We ran rev-vdW-DF2 on *CH₃NHCH → *CH₃NHC + *H on CoSi₂(111) (Si-terminated) (remark: this method missed its lab check) and found that its activation barrier relative to the adsorbed reactant is 0.91 eV.

We ran HSE06-D3//r2SCAN+rVV10 on ZrCp(NMe2)3 adsorbed on amorphous InGaZnO4 with 6.9 OH per nm² (coverage 0.86 per nm², reacted: ZrC11H24N3 (with H from the surface, on Ga and O)) (remark: not checked against measurements; one small patch, and a learned potential made the glass; the surface is metastable, as it has a lower form; other products may be lower) and found that its energy of reactive adsorption from the gas phase, negative for exothermic adsorption is -2.42 eV.

When V_Mo at the (110) stacking fault (SF) in MoSi₂ [I4/mmm] (displacement vector 1/4[1-11]) is calculated with DFT (r2SCAN), the V_rel (far from the fault) is -3.1 Å^3.

When aqueous [Si(C2HO4)(OH)3(H2O)] (trigonal bipyramidal, singlet, ligand bound by 1 carboxyl O, protonated at carboxyl O; ligand, in any protonation state: oxalate) is calculated with ωB97M-V/SMD//B3LYP-D4 with no outer waters, the Si–O(carboxyl) Wiberg bond index is 0.48, the lowest Si–hydroxide bond order (Wiberg) is 0.73, the highest WBI among the Si–OH bonds is 0.75 and the Wiberg bond order between Si and coordinated water is 0.33.

When the intermediate in the aqueous cleavage of the Si-Cl bond of Si(SiH3)3-Cl (a cluster model of silicon after a halogen's etch) by NH3 (3 further explicit waters, etchant at 1 mol/L, associative path; at this point: adduct) is calculated with ωB97M-V/SMD//B3LYP-D4, the Si-Cl WBO (bond to leaving group) is 0.22, the intrinsic atomic orbital partial charge on the central silicon atom is 0.29 e, the IAO-derived partial atomic charge on the Cl being displaced is -0.67 e and the new-bond Si–N Wiberg index is 0.54.

When an O atom (bonded to 1 Ga and 3 Zn; 3.87 Å from the defect) at interstitial H (charge -1; as a hydroxyl; nearest metals Ga at 2.3 Å, Zn at 2.4 Å, Zn at 2.5 Å, Ga at 2.6 Å and In at 2.8 Å) in amorphous 1:1:2 indium-gallium-zinc oxide is calculated with LAK on r2SCAN geometries (remark: such values missed their lab check; a learned potential made the glass; metals trap two of the electrons, and in HSE06 such forms are almost never as stable as charge +1; includes a lasting rearrangement of the glass), the ¹⁷O C_Q is -2.46 MHz.

We ran PBE0-D3(BJ) on gaseous La(iPrCp)3 and found that its shortest La-C distance, centre to ligand is 2.791 angstrom, its d_max(La-C), center to ligand is 2.870 angstrom, its q_IAO of the central La is 1.09 e and its Bader partial charge on the La centre is 1.86 e.

When Pca2₁ HfO₂ with 6.25% Sc on cation sites and 3.12% F on anion sites (σ = 0, Hf₃₀Sc₂O₆₂F₂ SQS (one configuration), monodomain, direction 1 = longest axis, direction 3 = +P defined from the fluorite structure) is calculated with hybrid DFT (HSE06) (remark: not checked against measurements), the d33 piezoelectric coefficient is -1.5 pm/V, the d31 piezoelectric coefficient is -4.0 pm/V, the d32 piezoelectric coefficient is -1.6 pm/V, the d15 piezoelectric coefficient is -3.7 pm/V, the d24 piezoelectric coefficient is 4.9 pm/V and the piezoelectric strain coefficient d33,f of a laterally clamped film, along c is -2.98 pm/V.